Computed values

Pt₄Lu₃(415̄0) (space group R3̄, #148) / r²SCAN+rVV10 / E_vac − E_F 3.79 eV
Ti3Ta2C4 (space group C2/m), (001) surface / r²SCAN / E_vac − E_F 3.76 eV
Mn₂Ti Laves phase(0001) / r²SCAN / E_vac − E_F 3.36 eV
SnRh₂Ho(112) (space group I4/mmm, #139) / r²SCAN / E_vac − E_F 3.79 eV
NiAs-type MnSb (space group P63/mmc), (20-21) surface / r²SCAN / E_vac − E_F 4.35 eV
ScRhSi2 (space group Pnma), (101) surface / r²SCAN / E_vac − E_F 4.46 eV
BiBa₃O(110) (space group Pm3̄m, #221) / r²SCAN+rVV10 / E_vac − E_F 2.56 eV
NbHfC₂(101̄4) (space group R3̄m, #166) / r²SCAN / E_vac − E_F 3.57 eV
NiLaGe₂(001) (space group Cmcm, #63), no spin / r²SCAN / E_vac − E_F 3.82 eV
Pt₂ThGe₂(100) (space group P4/nmm, #129) / r²SCAN / E_vac − E_F 4.21 eV
CuPd₃Ca₂(101̄7) (space group R3̄m, #166) / r²SCAN / E_vac − E_F 3.18 eV
Nb3B3C (space group Cmcm), (111) surface / r²SCAN / E_vac − E_F 4.06 eV